First-principles data

At the r²SCAN level, a Si vacancy with added H near the interface of pseudomorphic Si0.75Ge0.25 on Si(001) (3.4 angstroms inside the Si0.75Ge0.25 from interface 1) (remark: one site in one model; shallow levels aren't counted) shows a thermodynamically stable charge state for E_F at the Si0.75Ge0.25 valence band maximum of 0.00 e and a thermodynamically stable charge state at E_F = E_CBM in Si0.75Ge0.25 of -1 e.
At the HSE06 level, a Si vacancy close to the SiO2/strained Si0.75Ge0.25(001) interface (in-plane lattice constant of Si) (2.2 Å deep in Si0.75Ge0.25 from interface 1, site coordinated by 1 Ge and 3 Si) (remark: one site in one model; shallow levels aren't counted; includes a wider rearrangement of the stack; the carrier is trapped on other atoms nearby; its rebonding leaves an atom further out short of a bond) shows a thermodynamically stable charge state for E_F at the Si0.75Ge0.25 valence band maximum of 0.00 e and a thermodynamically stable charge state at E_F = E_CBM in Si0.75Ge0.25 of -1 e.